Calculated properties

compound & space group & case & method & remark & result \\
\hline
SnSi5N8 & F-43m, cubic & - & SOGGA & - & theoretical band gap 3.3 eV \\
InAu2Gd(110) surface & Fm-3m, cubic & 7.3 Å film & DFT-r2SCAN & doubtful: it includes the strain energy of another functional's geometry & specific surface energy 1.0 J/m2 \\
Ga2Pd9Ta & I4/mmm, tetragonal & - & HSE03 & - & theoretical band gap 0.0 eV \\
AlAg(0001) surface & P6_3/m, hexagonal & 9.4 Å film & r2SCAN+rVV10 & - & theoretical band gap 0.0 eV \\